| crystal | symmetry | case | method | remark | result |
|---|---|---|---|---|---|
| Ge11Si5 | Cm | P substituting for Ge (site 8 of 11), 1 in 33 | hybrid DFT (HSE06) | doubtful: it includes the strain energy of another functional's geometry | substitution energy 0.7 eV |
| SnGe4C | Cm | - | hybrid DFT (HSE06) | - | density of states N(E) averaged over approximately EF ± 0.2 eV 0.075 states/eV per atom |
| Ti2PdN | R-3m | (11-20)-oriented surface, 5.9 Å thick film | MACE-MPA-0 (machine-learned potential) | - | surface energy 1.9 J m-2 |
| Ba2SrAu | P4/mmm | - | DFT (r2SCAN) | - | a 4.087 angstrom; unit-cell parameter c 10.89 angstrom |
| CsLiTlBi | R3m | (11-20)-oriented surface, 4.9 Å thick film | DFT (r2SCAN) | - | CBM depth below vacuum 2.3 eV |
| Nb5PdSe8 | P1 | near configuration | GFN1-xTB (tight binding) | - | density of states N(E) averaged over approximately EF ± 0.4 eV 1.133 states/eV per atom |
| Nb2GaC | R-3m | (11-20) surface, 9.4 Å film | DFT (r2SCAN) | - | density of states N(E) averaged over approximately EF ± 0.2 eV 0.537 states/eV per atom |
| InGaSe3 | Cmc21 | - | rVV10 | without LO-TO splitting | highest Γ-point phonon frequency 254 cm⁻¹ |
| HfTiPd | P4/mmm | - | DFT (r2SCAN) | - | a 3.176 angstrom; ρ_calc 10.46 g/cm³; average nearest-neighbor distance ⟨dNN⟩ 2.806 angstrom; average distance between Hf and its 14 nearest neighbours 3.062 angstrom |
| CsRbSrSe2O8 | R3m | - | hybrid DFT (HSE06) | - | cell volume per atom 18 Å³/atom |
| Zn3Al | P4/mmm | Ag substitutional on Zn (next to 4 Al and 8 Zn), on 1 of 24 sublattice sites | DFT (PBEsol) | - | density of states N(E) averaged over approximately EF ± 0.4 eV 0.294 states/eV per atom |
| Ca3Cu8Ga3 | P-1 | - | DFT (r2SCAN) | - | density of states N(E) averaged over approximately EF ± 0.4 eV 0.396 states/eV per atom |
| Ag8Sn | I4/mmm | - | HISS | doubtful | density of states N(E) averaged over approximately EF ± 0.2 eV 0.187 states/eV per atom |
| Ca4Pd2N | I4/mmm | - | DFT (PBEsol) | - | cell volume per atom 23 Å³/atom |
| Ti3TaGa2C2 | P3m1 | (11-20)-oriented surface, 4.6 Å thick film | PET-OMat-S (machine-learned potential) | - | surface energy 2.4 J m-2 |
| AgP2BiSe6 | R-3 | sheet, 1 monolayer | rev-vdW-DF2 | doubtful | CBM depth below vacuum 4.5 eV |
| Ru7Rh2Ni | P3m1 | Pt substituting for Rh (next to 6 Rh and 6 Ru), 16.7% Pt | DFT (LDA) | - | density of states N(E) averaged over approximately EF ± 0.4 eV 1.038 states/eV per atom |
| Ti2Te | C2/m | (100)-oriented surface, 14.1 Å thick film | DFT (r2SCAN) | - | average nearest-neighbor distance ⟨dNN⟩ 2.752 angstrom; distance between the top and bottom atomic planes of the slab 12.23 angstrom; separation of the closest pair of atoms 2.687 angstrom |
| YPt2Cu | I4/mmm | Lu substitutional on Y, on 1 of 8 sublattice sites | HISS | - | density of states N(E) averaged over approximately EF ± 0.4 eV 0.256 states/eV per atom |
| RbCl2 | I4/mmm | (100) surface, 6.7 Å film | DFT (LDA) | - | ionisation energy 5.2 eV |
| ordered Hg0.5Zn0.5Te | Pmn21 | (100)-oriented surface, 6.6 Å thick film | hybrid DFT (HSE06) | - | ionisation energy 5.5 eV |
| YWN2 | Pnma | (001)-oriented surface, 15.6 Å thick film | BEEF-vdW | doubtful: it includes the strain energy of another functional's geometry | surface energy 2.3 J m-2 |
| hexagonal Sb2Te | - | P substitutional on Te (6-fold site), on 1 of 12 sublattice sites | HSE06+D3(BJ) | - | density of states N(E) averaged over approximately EF ± 0.4 eV 0.131 states/eV per atom |
| BaCaPb | Pnma | (100)-oriented surface, 8.8 Å thick film | HSE12s | doubtful: the cells may differ in a second way, such as a distortion that only some of them made, so their differences needn't come from the stated change | calculated band gap Eg 0.0 eV |
| CuHg2GaTe4 | I-42m | Pb substitutional on Cu, on 1 of 4 sublattice sites | hybrid DFT (HSE06) | - | calculated gap between the highest occupied and lowest unoccupied levels 0.000 eV |
| KCdAs | P4/nmm | (100)-oriented surface, 4.5 Å thick film | optB88-vdW | doubtful: it includes the strain energy of another functional's geometry | surface energy 0.5 J m-2 |
| ordered Mg0.5Cd0.5Se0.5Te0.5 | R3m | (11-20)-oriented surface, 4.4 Å thick film | HISS+SOC | - | calculated band gap Eg 3.5 eV |
| Ir5Al6 | Immm | (001)-oriented surface, 6.3 Å thick film | hybrid DFT (HSE06) | - | density of states N(E) averaged over approximately EF ± 0.2 eV 0.269 states/eV per atom |
| NiAu | P4/nmm | (100)-oriented surface, 11.3 Å thick film | hybrid DFT (HSE06) | doubtful: it includes the strain energy of another functional's geometry | surface energy 0.9 J m-2 |
| Mg2SnGeO6 | C2/m | - | SCAN | - | calculated band gap Eg 3.1 eV |
| SrLaCuSe3 | P21/m | - | DFT (r2SCAN) | - | CBM effective mass 0.54 m_e |
| Tl2WCl4Br2 | C2/m | (001)-oriented surface, 11.4 Å thick film | hybrid DFT (HSE06) | - | ionisation energy 4.9 eV |